Simulation summary

Compound, System, Method, Remark, ¹⁷O C_Q [MHz], η_Q
InGaZnO₄ in the amorphous phase, "O atom (bonded to 2 In and 2 Ga; 3.15 Å from the defect) at an O vacancy (charge 0; the missing O was bonded to 1 In, 1 Ga and 2 Zn; nearest metals Zn at 1.5 Å, Ga at 2.0 Å, Zn at 2.3 Å, In at 2.9 Å and Ga at 3.3 Å)", r2SCAN, such values missed their lab check; a learned potential made the glass, -2.11, 0.65